Formula, Space group, System, Method, Result
YAu6Al, C2/m, "(010) slab, 8.6 Å thick film", DFT (PBEsol), specific surface energy 1.20 J m⁻²
InAl7As8, Pmm2, "neutral arsenic-on-aluminum antisite (site 3 of 5), 32 atoms per supercell", B3PW91, computed E_LUMO − E_HOMO 0.803 eV
Zr2PdNi2, -, "(100)-oriented slab, thickness: approx. 10 Å, indexing: ordered cell", BEEF-vdW, electron work function 3.91 eV
Pd3S4, Fd-3m, -, AM05, density of states within about 0.4 eV of the Fermi energy 0.454 states/eV per atom